DFT results

Fe4 Ge1 Ni2 Si1 in P-4m2, no. 115
functional: r²SCAN
remark: metallic, and in good metals electrons carry most of the heat
K/μ: 2.34
longitudinal sound velocity: 6.24 km s⁻¹
sound velocity vT (shear mode): 3.26 km s⁻¹
average speed of sound: 3.64 km s⁻¹
Debye temperature: 481 K
minimum lattice thermal conductivity κ_min: 1.4 W m-1 K-1

C19H18ClNO in P-1, no. 2
functional: r²SCAN+rVV10 shifted to the HSE06 gap
absorption threshold for vertical transitions at α = 1 μm⁻¹: 3.72 eV
computed absorption edge offset above Eg: 0.03 eV
absorption threshold for vertical transitions at α = 10 μm⁻¹: 4.22 eV
α at 589 nm (direct transitions only): 0.00 per μm
ideal solar conversion efficiency of a 0.5 micron thick PV cell without phonon-assisted absorption: 0.5 %